Computed values

gas-phase reaction AlMe2Cl(NH2Me) → AlMe2Cl + MeNH2 by a collision-limit estimate on r2SCAN-D4//PBE0-D3(BJ) (remark: not checked against measurements) → upper bound on log10(k∞/s⁻¹) at 200 °C 4.1, upper bound on log10(k∞/s⁻¹) at 300 °C 6.5, upper bound on log10(k∞/s⁻¹) at 400 °C 8.2
gas-phase reaction TaF4(OtBu) → TaF3(OtBu) + F by a collision-limit estimate on CCSD(T)//PBE0-D3(BJ) (remark: not checked against measurements) → upper bound on log10(k∞/s⁻¹) at 200 °C -47.2, upper bound on log10(k∞/s⁻¹) at 300 °C -35.8, upper bound on log10(k∞/s⁻¹) at 400 °C -27.8
gas-phase reaction [AlEtCl2]2 → 2 AlEtCl2 by a collision-limit estimate on ωB97M(2)//PBE0-D3(BJ) (remark: not checked against measurements) → upper bound on log10(k∞/s⁻¹) at 200 °C 5.8, upper bound on log10(k∞/s⁻¹) at 300 °C 8.3, upper bound on log10(k∞/s⁻¹) at 400 °C 10.0
gas-phase reaction Ru(iPr-amd)2(CO)2 → Ru(iPr-amd)(CO)2 + iPr-amd, iPr-amd: N,N'-diisopropylacetamidinato by a collision-limit estimate on ωB97M(2)//PBE0-D3(BJ) (remark: not checked against measurements) → upper bound on log10(k∞/s⁻¹) at 200 °C -15.4, upper bound on log10(k∞/s⁻¹) at 300 °C -8.6, upper bound on log10(k∞/s⁻¹) at 400 °C -3.9
gas-phase reaction TiCl(OMe)3 → Ti(OMe)3 + Cl by a collision-limit estimate on PBE0-D3(BJ) (remark: not checked against measurements) → upper bound on log10(k∞/s⁻¹) at 200 °C -26.9, upper bound on log10(k∞/s⁻¹) at 300 °C -18.9, upper bound on log10(k∞/s⁻¹) at 400 °C -13.3
gas-phase reaction PbMe → Pb + Me by a collision-limit estimate on CCSD(T)//PBE0-D3(BJ) (remark: not checked against measurements; spin-orbit coupling is treated only roughly) → upper bound on log10(k∞/s⁻¹) at 200 °C -0.4, upper bound on log10(k∞/s⁻¹) at 300 °C 2.3, upper bound on log10(k∞/s⁻¹) at 400 °C 4.2
gas-phase reaction [In(NMe2)]2 → 2 In(NMe2) by a collision-limit estimate on PBE0-D3(BJ) (remark: not checked against measurements) → upper bound on log10(k∞/s⁻¹) at 200 °C 6.4, upper bound on log10(k∞/s⁻¹) at 300 °C 8.5, upper bound on log10(k∞/s⁻¹) at 400 °C 9.9
gas-phase reaction PI3 → PI2 + I by a collision-limit estimate on ωB97M(2)//PBE0-D3(BJ) (remark: not checked against measurements) → upper bound on log10(k∞/s⁻¹) at 200 °C -3.1, upper bound on log10(k∞/s⁻¹) at 300 °C 0.4, upper bound on log10(k∞/s⁻¹) at 400 °C 2.8